| compound | space group | system | functional | remark | cell spin magnetic moment [μB] | maximum site-projected spin moment [μB] |
|---|---|---|---|---|---|---|
| shcherbinaite (V2O5) | - | N atom occupying an O lattice site (1-fold site), 10% N | WC | - | 1 | 0.496 |
| cubic ZnBa2TeO6 | Fm-3m, #225 | Au atom occupying a Zn lattice site, 1 in 4 | PBEsol | doubtful | 0.481 | 0.237 |
| tetragonal Mn2BaSb2 | I4/mmm, #139 | K atom occupying a Ba lattice site, 1 in 5 | PBEsol | doubtful | 0.006 | 3.475 |
| Pb4Ti2Sb2O13 | Imm2 | neutral Sb vacancy, 42-atom cell | AM05 | doubtful: the moment doesn't fit the electron count, so bands are partly filled on this k-mesh | 1.863 | 0.415 |
| tetragonal ZnBeO2 | I-42d, #122 | neutral Zn vacancy, 32-atom cell | PBEsol+D3 | - | 1.999 | 0.279 |
| monoclinic SnAl2Ga2O8 | C2/m, #12 | neutral Ga vacancy, 39-atom cell | r2SCAN | - | 3 | 0.809 |
| monoclinic Zn2CdMgO4 | Pm, #6 | neutral Mg vacancy, 32-atom cell | PBEsol | doubtful: the moment doesn't fit the electron count, so bands are partly filled on this k-mesh | 1.852 | 0.190 |
| rhombohedral AlScN2 | R3m, #160 | C atom occupying a N lattice site (next to 3 Al and 1 Sc), 1 in 14 | LDA | - | 1 | 0.443 |